{"compound": "lanthanum zirconium nitride (La4ZrN5)", "space_group": "No. 87", "method": "r2SCAN-L", "volume [Å³ per atom]": 16.9}
{"compound": "SnC", "space_group": "P63mc", "system": "-0.8% uniaxial strain along [11-20]", "method": "DFT (PBEsol)", "hole mass (harmonic mean over directions) [m_e]": 0.226, "energy relative to the unstrained cell [meV/atom]": 0.844, "uniaxial stress, positive in tension [GPa]": -1.913}
{"compound": "CoPd4Ni2Cu", "space_group": "P4mm", "system": "+1% biaxial strain in the (001) plane", "method": "EAM (force field)", "volume [Å³ per atom]": 13.3}
{"compound": "ScNbRuIn", "space_group": "P4mm", "system": "+1.6% uniaxial strain along [100], other dimensions held", "method": "r2SCAN meta-GGA", "density of states within about 0.2 eV of the Fermi level [states/eV per atom]": 0.770, "mean Fermi velocity [10⁵ m/s]": 2.441, "energy relative to the unstrained cell [meV/atom]": 3.378, "uniaxial stress, positive in tension [GPa]": 3.804}
{"compound": "Ca3Sc4O9", "space_group": "R3", "method": "DD-r2SCANH", "calculated band gap [eV]": 6.64}
{"compound": "CsGeO6I", "space_group": "P312", "method": "AM05", "volume [Å³ per atom]": 17.5}
{"compound": "yttrium iron iridium silicide (YFeIrSi2)", "space_group": "No. 119", "system": "(001) plane strained biaxially by -1%", "method": "r2SCAN meta-GGA", "density of states within about 0.2 eV of the Fermi level [states/eV per atom]": 0.428, "energy relative to the unstrained cell [meV/atom]": 3.482, "mean in-plane stress, positive in tension [GPa]": -3.522}
{"compound": "Sb2CrO2S3", "space_group": "I4/mmm", "system": "spins alternating (001) planes", "method": "HSE06 hybrid DFT", "calculated band gap [eV]": 0.00}
{"compound": "Ti8CdCu3 intermetallic", "space_group": "No. 12", "system": "uniaxial strain ∥ [001]: +2.4%", "method": "r2SCAN meta-GGA", "volume [Å³ per atom]": 16.1}
{"compound": "C14H12N2O4", "space_group": "P-1", "system": "-0.8% biaxial strain in the (001) plane", "method": "r2SCAN+D3(BJ)", "hole mass (harmonic mean over directions) [m_e]": 3.580, "energy relative to the unstrained cell [meV/atom]": 0.009, "mean in-plane stress, positive in tension [GPa]": -0.089}
{"compound": "C4H6I2N2Zn", "space_group": "No. 63", "method": "DFT-LDA", "remark": "doubtful", "hole mass (harmonic mean over directions) [m_e]": 1.231}
{"compound": "Pt4NiCu5 intermetallic", "space_group": "No. 123", "system": "(001) plane strained biaxially by -1%", "method": "DFT (PBEsol)", "energy relative to the unstrained cell [meV/atom]": 1.266, "mean in-plane stress, positive in tension [GPa]": -1.531}
{"compound": "potassium chromium selenide (KCrSe2)", "space_group": "No. 166", "method": "DFT (PBEsol)", "volume [Å³ per atom]": 22.7}
{"compound": "NiCuGaAl intermetallic", "space_group": "No. 216", "method": "PET-OMat-S (machine-learned potential)", "bulk modulus [GPa]": 135}
{"compound": "ClPSe", "space_group": "No. 11", "system": "at the lattice parameters of AsSeCl", "method": "rev-vdW-DF2", "calculated band gap [eV]": 0.55}
{"compound": "potassium aluminum telluride (KAlTe2)", "space_group": "No. 84", "system": "+3% biaxial strain parallel to (001), zero out-of-plane strain", "method": "DFT (PBEsol)", "electron effective mass [electron masses]": 0.75}